According to HSE06, the La2 O2 Te1 (101) surface (#139) (7.9 Å film) has an ionisation energy of 3.18 eV. According to LDA, a sheet of Sn2GeS2Se4 (remark: doubtful) has an ionisation energy of 5.92 eV.